Simulation summary

ωB97M-V//ωB97X-D3(BJ) gives the gas-phase dissociative ionization Sb(tBu)Cl2 + e⁻ → SbCl2⁺ + tBu + 2 e⁻ (remark: not checked against measurements) a thermochemical threshold energy at 0 K of 10.58 eV.

DD-PBE0 on HSE06 geometries predicts that Pd replacing Al in w-aluminum nitride (charge +1, spin 1, about C3v symmetry, nucleus: Al with 4 N at 1.88 to 1.98 Å, 4.82 Å from the atom with the most spin) has a quadrupole coupling eQVzz/h of ²⁷Al of 7.24 MHz and a net spin on the atom (in its Voronoi cell) of 0.001 electrons.

r²SCAN ΔSCF on r²SCAN+rVV10 geometries gives an I atom (bonded to Ti; accepting 2 H bonds from O; one of 3 alike) of intact adsorbed TiI4 on OH-terminated amorphous HfO2 (6.7 OH nm⁻²) (θ = 0.84 nm⁻²) (remark: its lab check passed, but had no case like this; one small patch, and a learned potential made the glass) a core-level I 3d5/2 binding energy (from the vacuum level of the adsorbate-free surface, calibrated to one measured line) of 623.56 eV.

DD-r²SCAN gives F on O's site next to a vacancy of O in α-quartz SiO2 [P3221] (net spin 0 μB at charge +3 and 1 μB at charge +2, in a metastable form at charge +2) (remark: one charge is never the lowest (negative U); the pair isn't bound at some charges; an unsure charge correction; one vibration describes it poorly; such values missed their lab check) a Huang Rhys factor (charge +3, from the geometry of charge +2) of 64, an effective phonon energy (charge +3, along the +3/+2 configuration coordinate) of 34 meV, an effective phonon energy (charge +2, along the +3/+2 configuration coordinate) of 20 meV and an emission width at 0 K (hole capture at charge +2) of 0.51 eV.

r²SCAN predicts that an O atom (bonded to 1 In, 2 Ga and 1 Zn at 1.88 to 2.22 Å) in a-InGaZnO (In:Ga:Zn = 1:2:1) (defect-free, melt-quenched sample 8) (remark: such values missed their lab check; a learned potential made the glass) has a quadrupole coupling C_Q of ¹⁷O of 2.26 MHz and a field-gradient asymmetry η of 0.23.

rev-vdW-DF2 predicts that As in place of one Ta atom 3.3 Å below the N-terminated ε-TaN(10-11) surface has a height of As above the clean surface's top atoms of -3.34 Å, a displacement of As from the lattice site of 0.12 Å, a distance from As to the nearest N of 2.04 Å, a distance from As to the nearest Ta of 2.79 Å, a Bader charge of As of 0.48 e and a largest displacement of a host atom of 0.20 Å.

rev-vdW-DF2 gives an adlayer of CuCp on Al/Cu-terminated θ-CuAl2(101) (cell cross-section 1.41 nm^2) (remark: not checked against measurements; at best metastable in rev-vdW-DF2) a mean formation energy per adsorbate (2.8 per nm², against Cu(s), CH4(g) and H2(g)) of 5.30 eV.

LAK on r²SCAN geometries predicts that an In atom (bonded to 6 O; 2.69 Å from the defect) at interstitial H (charge +1; as a hydroxyl; nearest metals Ga at 2.6 Å, In at 2.7 Å, In at 2.8 Å, In at 2.8 Å and Ga at 3.1 Å) in indium gallium oxide (amorphous, 2 In per 1 Ga) (remark: such values missed their lab check, which had only other elements; a learned potential made the glass; the sign means little, as η is near 1) has a quadrupole coupling C_Q of ¹¹⁵In of -158 MHz.